Calculated properties

At the PBEsol on HSE06 geometries level, a pair made of interstitial H and interstitial H (H_i–H_i) in B1 N1 (space group No. 216) (charge +1, spin 1/2, about C3v symmetry, nucleus: N with 4 B at 1.51 to 1.57 Å, 3.07 Å from the atom with the most spin, mean of 3 alike) (remark: this charge is never the stable one) shows a ¹⁴N isotropic hyperfine coupling constant of 7.30 MHz, a ¹⁴N dipolar HFCC A_dip (A∥ = A_iso + 2A_dip) of 0.81 MHz and a Voronoi spin population of the atom of 0.013 electrons.
At the r2SCAN on HSE06 geometries level, a substitutional Ni impurity at the Al site (Ni_Al) in wurtzite AlN (space group No. 186) (charge -2, spin 1/2, about Cs symmetry, nucleus: N with 4 Al at 1.88 to 1.90 Å, 3.18 Å from the atom with the most spin) (remark: in a test radical the isotropic part was over 25% off the all-electron value) shows a ¹⁴N isotropic hyperfine coupling constant of 3.02 MHz and a ¹⁴N dipolar HFCC A_dip (A∥ = A_iso + 2A_dip) of 0.57 MHz.
According to DD-PBE0 on HSE06 geometries, a substitutional Hg impurity at the Si site (Hg_Si) in beta-Si3N4 (charge 0, spin 1, about Cs symmetry, nucleus: N with 2 Si at 1.73 Å and 1 Hg at 2.16 Å, with the most spin) has a ¹⁴N isotropic hyperfine coupling constant of 13.3 MHz, a ¹⁴N dipolar HFCC A_dip (A∥ = A_iso + 2A_dip) of 18.0 MHz, a quadrupolar coupling constant C_Q for nitrogen-14 of 4.42 MHz and a Voronoi spin population of the atom of 0.740 electrons.